First-principles data

Within DFT (r2SCAN), In$_3$Ir$_2$Ta$_3$ (space group P$\bar{6}$2m, hexagonal) is found to have a density of states within about 0.2 eV of the Fermi energy of 0.526 states/eV per atom.